Simulation summary

* Bi2InSr(111) (space group P4/mmm, No. 123): RPBE (remark: on (111), C next to Sr, O to In and Sr) barrier to splitting adsorbed CO2 in RPBE 1.67 eV, barrier to splitting gaseous CO2 in RPBE 1.591 eV, transition-state energy for splitting CO2 in RPBE 1.59 eV
* NdCo2Ge2 (space group I4/mmm), (001) surface: RPBE (remark: on the Nd side of (001), C next to Ge and Nd, O to Nd) barrier to splitting adsorbed CO2 in RPBE 1.32 eV